HSE06 ΔSCF on r2SCAN geometries gives an O atom (neighbours Ga at 1.81 Å (which has 4 O), Zn at 1.97 Å (5 O), In at 2.10 Å (5 O); 3.6 Å from the defect) at interstitial H (charge -1; as H on metal; nearest metals Ga at 1.6 Å, Zn at 1.7 Å, In at 2.9 Å, Zn at 3.0 Å and Zn at 3.5 Å) in amorphous InGaZnO4 (remark: not checked against measurements; a learned potential made the glass; usually not the lowest form at this charge; includes a lasting rearrangement of the glass; without the cell's charged background, about 0.2 eV higher per unit of positive charge) a ΔBE(O 1s) relative to the O mean in the defect-free film of -0.20 eV.